Within B3LYP-D4/C-PCM with no outer waters, [Zn(NH2OH)(OH)(H2O)4]+ in aqueous media (octahedral, singlet, ligand bound by 1 amine N, protonated at O on N; ligand, in any protonation state: hydroxylamine) is found to have a bond length from Zn to the ligand's amine N of 2.168 Å, a bond length from Zn to hydroxide of 2.002 Å, a shortest bond length from Zn to water of 2.176 Å and a longest bond length from Zn to water of 2.203 Å.